| crystal | space group | case | theory | remark | VBM depth below vacuum [eV] | experiment |
|---|---|---|---|---|---|---|
| Sr4RuO6 | R-3c | (10-11) surface, ending in Sr over O, from the bulk band edges | r²SCAN | - | 2.71 | - |
| Sn2S3 (tin sesquisulfide) | #11 | (10-1) surface plane, SnS termination above S, from the bulk band edges | HSE06 | - | 5.61 | Sn2S3 (Pnma): ionisation energy 4.66 eV (single crystal, 300 K, XPS) |
| SnMn2S4 (010) surface | #65 | Mn2S2 termination above SnS2, from the bulk band edges | HSE06 | - | 6.06 | - |
| melilite CoSr2Ge2O7 (100) surface | - | O termination above Sr, from the bulk band edges | r2SCAN+U | - | 6.01 | - |
| Ho(OH)3 | P63/m | (11-20) surface, ending in 2 H over O and O, from the bulk band edges | HSE06 | 4f levels left out | 6.54 | - |
| Sc2Te3 (scandium(III) telluride) | #12 | (010) surface plane, ScTe2 termination above Sc2Te2, from the bulk band edges | HSE06 | - | 4.95 | - |
| NpI3 | Cmcm | (001) surface, ending in I over NpI, I and I, from the bulk band edges | r2SCAN+rVV10 | - | 5.90 | - |
| Bi3O2S3 (001) surface | #139 | S termination above Bi, from the bulk band edges | HSE06 | - | 4.99 | - |
| GaAs (gallium arsenide) | - | (100) surface plane, a half layer of Ga termination above As, from the bulk band edges | r²SCAN | - | 4.80 | ionisation energy 5.54 eV ((100) face, average over various surface reconstructions) |
| Tl3B3S10 (101) surface | #2 | Tl termination above 2 Tl, from the bulk band edges | r²SCAN | - | 5.14 | - |
| Pt3Rb2S4 (001) surface | #69 | Rb termination above 2 S, from the bulk band edges | HSE06 | - | 3.94 | - |
| wurtz-stannite CdLi2SiS4 (120) surface | - | Li termination above S, Cd, a half layer of S and S, from the bulk band edges | HSE06 | - | 6.58 | - |
| TiLu2O5 (101) surface | #62 | O termination above Ti, Lu, O, 2 O, O, O, Ti, Lu, LuO and O, from the bulk band edges | r²SCAN | - | 6.54 | - |
| AlMnGd3S7 (10-10) surface | #173 | a half layer of Mn termination above 2 S, from the bulk band edges | r²SCAN | - | 5.05 | - |
| RbNaS | P4/nmm | (101) surface, ending in Rb over Na, from the bulk band edges | HSE06 | - | 3.50 | - |
| BeZn2MgO4 (110) surface | #121 | MgBeO2 termination above O, from the bulk band edges | HSE06 | - | 6.82 | - |